Simulation summary

trigonal RbKTcF6 (space group P-31c, no. 163)
functional: DFT-r2SCAN
Vzz at the Rb nucleus: 2.55 ×10²¹ V/m²
asymmetry parameter η of the Rb EFG tensor: 0.00
Rb quadrupolar coupling constant CQ (absolute value): 8.22 MHz
frequency of the uppermost Rb NQR line: 4.11 MHz
Vzz at the K nucleus: 3.25 ×10²¹ V/m²
asymmetry parameter η of the K EFG tensor: 0.00